When ordered Na0.25Li1.75O (space group P-43m) is calculated with SCAN (remark: doubtful: it includes the strain energy of another functional's geometry), the energy of mixing ΔE_mix (reference states: Li2O and Na2O, both in space group Fm-3m) is 59.90 meV/atom. When ordered Na1.5Li0.5O (space group Pn-3m) is calculated with DFT-PBEsol (remark: doubtful: the cell and its end members may not have kept one structure), the energy of mixing ΔE_mix (reference states: Li2O and Na2O, both in space group Fm-3m) is 91.41 meV/atom.